{"formula": "Cu", "sg": "Fm-3m", "case": "V substituting for Cu, 6.25% V", "xc": "r²SCAN+rVV10", "average DOS within approximately ±0.4 eV of the Fermi level [states/eV per atom]": 0.378, "spin polarization near EF [%]": 10.10, "net spin magnetic moment per cell [μB]": 2.905, "largest single-site spin moment (m_max) [μB]": 2.060}
{"formula": "SrGeOSe2", "sg": "P212121", "case": "(100) surface, 4.6 Å film", "xc": "r²SCAN+rVV10", "surface energy γ [J m-2]": 0.48}
{"formula": "YbB12", "sg": "Fm-3m", "case": "(001) surface, 11.2 Å film", "xc": "r2SCAN", "surface energy γ [J m-2]": 3.83}
{"formula": "Sr6ZnBi2 intermetallic", "sg": "P-62m, No. 189", "case": "(10-10) surface plane, 15.3 Å slab", "xc": "LDA", "theoretical bandgap [eV]": 0.00}
{"formula": "Rh4NiZn intermetallic", "sg": "C2/m, No. 12", "xc": "r2SCAN", "closest atom–atom distance [Å]": 2.610}
{"formula": "ordered In0.25Ga0.75Se0.5S0.5", "sg": "P-3m1, No. 164", "case": "Al_Ga defect (next to 1 Ga and 3 Se), 1 out of 18", "xc": "HSE06+D3(BJ)", "theoretical widest band gap in the vicinity of the Fermi level [eV]": 1.885, "theoretical energy of the lowest unoccupied state relative to the highest occupied state [eV]": 1.885}
{"formula": "CaZrNbVO8", "sg": "I-4m2, No. 119", "xc": "r2SCAN", "me* [m₀]": 0.94}
{"formula": "Li2MgIr", "sg": "P-43m", "case": "Cd substituting for Mg (next to 4 Ir, 4 Li and 6 Mg), 1 in 8", "xc": "HSE06", "energy of substitution [eV]": 0.49}
{"formula": "WPt4 intermetallic", "sg": "C2/m, No. 12", "case": "Cu_Pt defect, 1 out of 24", "xc": "r2SCAN", "energy of substitution [eV]": 0.00}
{"formula": "Sr2Mg2AgAu3Zn2", "sg": "C2, No. 5", "xc": "optB88-vdW", "remark": "doubtful: it includes the strain energy of another functional's geometry", "ΔH_mix relative to SrMgAg2Zn (Imm2) and SrMgAu2Zn (Imm2) [meV atom⁻¹]": -10.9}
{"formula": "(100) ordered Hg0.8Zn0.2Se0.4Te0.6 surface", "sg": "Imm2, No. 44", "case": "4.4 Å slab", "xc": "r2SCAN", "surface energy γ [J m-2]": 0.15}
{"formula": "calcium cadmium iodide Ca2CdI6", "sg": "P-31m, No. 162", "case": "neutral v_I defect, relative to the pure elements, supercell of 27 atoms", "xc": "HSE06+D3(BJ)", "remark": "doubtful: it includes the strain energy of another functional's geometry", "defect formation energy [eV]": 3.95}
{"formula": "ordered MgZn0.5Cd1.5Hf", "sg": "Fmmm, No. 69", "xc": "GAM", "average DOS within approximately ±0.4 eV of the Fermi level [states/eV per atom]": 0.461, "ΔH_mix relative to MgHfZn2 (P4/mmm) and MgHfCd2 (P4/mmm) [meV atom⁻¹]": 23.37}
{"formula": "La2Sn2O7", "sg": "Fd-3m", "case": "Na substituting for Sn, 1 in 8", "xc": "PBEsol", "net spin magnetic moment per cell [μB]": 3, "largest single-site spin moment (m_max) [μB]": 0.319}
{"formula": "W8Mo intermetallic", "sg": "I4/mmm, No. 139", "case": "(110) surface plane, 6.7 Å slab", "xc": "r2SCAN", "electron work function [eV]": 4.95}
{"formula": "WMoIrAg intermetallic", "case": "(001)-oriented slab, approximately 10 Å thick, indexed in the ordered unit cell, with Ta on the outermost Mo sites", "xc": "HISS+SOC", "average DOS within approximately ±0.2 eV of the Fermi level [states/eV per atom]": 0.387}
{"formula": "Hf3Au2Al intermetallic", "sg": "Fd-3m, No. 227", "xc": "r2SCAN", "formation energy per atom [eV per atom]": -0.45}
{"formula": "MgNb2Ir3 intermetallic", "sg": "P4/mmm, No. 123", "xc": "HSE06", "remark": "doubtful: it includes the strain energy of another functional's geometry", "formation energy per atom [eV per atom]": -0.60}
{"formula": "ordered Ta0.5Nb0.5As0.5P0.5", "sg": "Cc, No. 9", "case": "Ge_As defect (site 1 of 2), 1 out of 8", "xc": "r2SCAN", "a [Å]": 9.618, "lattice parameter b [Å]": 9.616, "length of lattice vector c [Å]": 6.238, "average distance from the dopant site to its 6 nearest neighbors [Å]": 2.633, "ΔV/V (per-atom volumes) [%]": -0.019}
{"formula": "SnGe13", "sg": "P1", "case": "Ga substituting for Ge (site 12 of 13), 1 in 26", "xc": "HSE06", "average DOS within approximately ±0.4 eV of the Fermi level [states/eV per atom]": 0.129}
{"formula": "In2TeSe", "sg": "R-3m", "case": "P substituting for Se, 1 in 7", "xc": "optB88-vdW", "remark": "doubtful: it includes the strain energy of another functional's geometry", "energy of substitution [eV]": 0.84}
{"formula": "sodium bismuth oxide Na3BiO4", "sg": "I4/mmm, No. 139", "xc": "HLE16", "median energy of optical transitions [eV]": 4.307}
{"formula": "paolovite (Pd2Sn)", "case": "In_Sn defect, 1 out of 8", "xc": "OFR2", "remark": "doubtful: it includes the strain energy of another functional's geometry", "energy of substitution [eV]": -0.15}
{"formula": "ordered Mg0.5Cd0.5SnO3", "sg": "R3, No. 146", "xc": "HSE06", "theoretical bandgap [eV]": 3.51}